Computed values

With PBE+D3(BJ), we obtain for Li2TeO3 in C2/c (biaxially strained by -2.4% in the (001) plane) an a-axis length of 4.881 angstrom, a unit-cell edge length b of 9.314 angstrom, a cell length c of 13.30 angstrom, a ρ_calc of 4.182 g/cc, a mean nearest-neighbour (NN) spacing of 1.884 angstrom and a minimum first-shell coordination distance d_min of Li of 1.887 angstrom.
Calculations on CsBa2AsCl2 in P-6m2 (uniaxial strain ε = +1.5% along [11-20]) with PBE yield a cell length c of 12.61 angstrom, a ρ_calc of 3.837 g/cc, a mean nearest-neighbour (NN) spacing of 3.378 angstrom, a minimum first-shell coordination distance d_min of Cs of 3.509 angstrom, a maximum distance from Cs to its first-shell neighbors of 3.511 angstrom and a mean strain normal to the load axis of -0.423 %.